| compound | system | functional | remark | quadrupole interaction constant C_Q of the ⁷¹Ga nucleus [MHz] | η (EFG) |
|---|---|---|---|---|---|
| low-density non-crystalline InGaZnO4 (mass density 5.24 g/cm³) | Ga atom (bonded to 4 O; 2.76 Å from the defect) at an O vacancy (charge +2; the missing O was bonded to 2 Ga and 1 Zn; nearest metals Zn at 1.7 Å, Ga at 2.6 Å, Ga at 2.8 Å, Ga at 3.6 Å and Ga at 3.7 Å) | r2SCAN meta-GGA | such values missed their lab check; a learned potential made the glass; includes a lasting rearrangement of the glass | 16.4 | 0.42 |